DFT results

[r2SCAN+U] FrNi(SeO₄)₂ in P-1: nearest neighbours (Se–O) = 1.63 Å, nearest neighbours (Ni–O) = 1.90 Å, nearest neighbours (Fr–O) = 3.16 Å
[DFT-r2SCAN] La2Al3Si4 in Cmce: interband ε2 (0.5 eV) = 47, interband ε2 (0.75 eV) = 44, interband ε2 (1 eV) = 44, interband ε2 (1.25 eV) = 44, interband ε2 (1.5 eV) = 40, interband ε2 (2 eV) = 34